DFT results

Crystal	Space group	Case	Functional	Remark	ΔEf [eV atom⁻¹]	expt.
Na4TaNb3N8	P-4	-	SevenNet-l3i5 (machine-learned potential)	-	-0.8	-
TaSi5CGe5	P3m1	-	rSCAN	doubtful: it includes the strain energy of another functional's geometry	0.4	-
SrLaVO4	Fmm2	-	DFT (PBEsol)	doubtful: it relaxed to a cell whose proportions differ from the given one's by over 8%	-3.0	-
Cd3Lu4Ga	P4/mmm	-	DFT (r2SCAN)	-	-0.4	-
RhRu7	Fm-3m	-	SevenNet-0 (machine-learned potential)	-	0.0	-
TiPtS2Se2	Pm	-	MACE-MPA-0+D3(BJ) (machine-learned potential)	-	-0.8	-
HAlTeO5	C2/c	-	MACE-MPA-0 (machine-learned potential)	-	-1.7	-
Mg3HfSe2Br6	P2_1/c	-	DFT (PBEsol)	-	-1.4	-
Cr5Se4	I4/m	-	DFT-LDA	doubtful: it includes the strain energy of another functional's geometry	-0.2	-
Mn2CoAl2B2	Cmmm	-	SevenNet-0 (machine-learned potential)	doubtful: it relaxed to a cell whose proportions differ from the given one's by over 8%	-0.6	-
CeRu2P2	I4/mmm	-	OFR2	-	-1.0	-
NbPt4Se8Te2	P3m1	-	r²SCAN+D3(BJ)	-	-0.5	-
Hf5Bi4	I4/m	-	DFT (r2SCAN)	-	-0.2	-
K2SrCdSb2	P-4m2	-	PET-OMAD-S (machine-learned potential)	-	-0.6	-
MgZr8	P6/mmm	-	hybrid DFT (HSE06)	doubtful: it includes the strain energy of another functional's geometry	0.0	-
1T-NiTe2	P-3m1	-	RPA@r²SCAN	-	-0.2	formation enthalpy = -21 kcal/mol (298 K)
MgCuZn2O4	I-42m	-	TM	doubtful: it includes the strain energy of another functional's geometry	-1.4	-
BiTaO4	Cmc2_1	-	BEEF-vdW	doubtful: it includes the strain energy of another functional's geometry	-2.3	-
UFeSe3	Cmcm	-	SevenNet-0 (machine-learned potential)	-	-0.7	-
Sc4SnTe4	C2/m	-	DFT (PBEsol)	-	-1.1	-
Pb3HgTe4	P-1	P-1 order	DFT (r2SCAN)	-	-0.4	-
BaZnGa2	Cmcm	-	DFT-LDA	doubtful: it includes the strain energy of another functional's geometry	-0.4	-
Sr3HfTiMnO9	P3m1	-	DFT (r2SCAN)	-	-3.3	-
SrTiPb2O6	F-43m	-	MS2	doubtful: it includes the strain energy of another functional's geometry	-2.0	-